First-principles data

InGaZnO4 (R3m) containing 1.4×10²¹ cm⁻³ of Mn_Zn defects (11.1% of Zn sites), Ga, Zn in separate layers, ordered array of neutral dopants, undoped-host r2SCAN cell, site point group Cs; r²SCAN (remark: not checked against measurements); total magnetization per dopant atom: 4.98 μB